Computed values

GGA-PBEsol gives diffusion of the interstitial Cu along the Σ13 (31-40) twin boundary in WC-type TaN (remark: not checked against measurements; a path might leave an antisite behind) a minimum migration barrier over directions, relative to the bulk value of -1.86 eV and a migration barrier in the easiest direction minus the bulk's, plus the segregation energy of -7.35 eV.